Compound	Space group	Method	Volume [Å³ per atom]
AgPd4	Immm, orthorhombic	r²SCAN	15.4
NiPt2Te6	P-31m, trigonal	SevenNet-0 (machine-learned potential)	25.9
NpLiNa3O5	Cm, monoclinic	MACE-MPA-0 (machine-learned potential)	13.1
AgNa2I3	C2/m, monoclinic	r²SCAN	32.0